First-principles data

According to PBE, N_C in tetragonal MgCu2ZrC2 (#123) (12.5% N-doped) has an electronic density of states near the Fermi level (within about 0.4 eV) of 0.454 states/eV per atom.
At the HSE06 level, the (010) facet of monoclinic ordered Hf0.5Ti0.5O2 (#13) (film 11.2 angstroms in thickness) shows a conduction band minimum below the vacuum level of 3.90 eV.
According to HSE06@PBE, the (010) surface of InAlGa2P4 (Cm) (7.9 Å film) has a calculated VBM–CBM gap of 2.43 eV.
At the PET-OMAD-S (machine-learned potential) level, monoclinic BeCd4Se2Te3 (#8) shows a lowest zone-center optical phonon frequency (negative if imaginary) of 28.79 cm^-1.